Calculated properties

ordered Cs0.6Na0.4Cl [P4/mmm] by PET-MAD-S 1.6 (machine-learned potential) => atomic volume 29.7 A^3/atom